orthorhombic LaIrSi2 (Cmcm) | r2SCAN with the coupling to phonons | r2SCAN Sommerfeld coefficient: 6.98 mJ/(mol K²)
orthorhombic PtHgCd (Pmmm) | r2SCAN with the coupling to phonons | r2SCAN Sommerfeld coefficient: 2.64 mJ/(mol K²)
tetragonal LiTl2 (I4/mmm) | r2SCAN with the coupling to phonons | r2SCAN Sommerfeld coefficient: 4.56 mJ/(mol K²)
tetragonal Sr6Hg4Si (P4/mmm) | r2SCAN with the coupling to phonons | r2SCAN Sommerfeld coefficient: 20.23 mJ/(mol K²)
tetragonal La2HgH2 (I4/mmm) | r2SCAN with the coupling to phonons | r2SCAN Sommerfeld coefficient: 8.69 mJ/(mol K²)
tetragonal Li2SrGe2 (I4/mmm) | r2SCAN with the coupling to phonons | r2SCAN Sommerfeld coefficient: 5.12 mJ/(mol K²)
NaPb7S8 (P4/mmm) | r2SCAN with the coupling to phonons | r2SCAN Sommerfeld coefficient: 21.05 mJ/(mol K²)
hexagonal HfRhGe (P-62m) | r2SCAN with the coupling to phonons | r2SCAN Sommerfeld coefficient: 6.90 mJ/(mol K²)
CuSiP2 (I-42d) | r2SCAN with the coupling to phonons | r2SCAN Sommerfeld coefficient: 10.31 mJ/(mol K²)
orthorhombic Ag3Ga (Pmmn) | r2SCAN with the coupling to phonons | r2SCAN Sommerfeld coefficient: 4.10 mJ/(mol K²)
tetragonal PtCuBe2 (P4/mmm) | r2SCAN with the coupling to phonons | r2SCAN Sommerfeld coefficient: 4.41 mJ/(mol K²)
monoclinic Nb2PtSe6 (C2/m) | r2SCAN with the coupling to phonons | r2SCAN Sommerfeld coefficient: 6.25 mJ/(mol K²)